{"formula": "LaCo2NiC (lanthanum cobalt nickel carbide)", "sg": "No. 123", "xc": "HSE06 hybrid DFT", "cell volume per atom [Å^3/atom]": 12.7}
{"formula": "TaAu intermetallic", "sg": "No. 129", "xc": "HSE06 hybrid DFT", "cell volume per atom [Å^3/atom]": 17.6}
{"formula": "Ti4MoWC4", "sg": "Pm", "xc": "r2SCAN meta-GGA", "cell volume per atom [Å^3/atom]": 11.6}
{"formula": "BeHg3S4 (beryllium mercury sulfide)", "sg": "No. 121", "case": "-0.5% biaxial strain in the (001) plane", "xc": "r²SCAN+D3(BJ)-ATM", "cell volume per atom [Å^3/atom]": 22.1}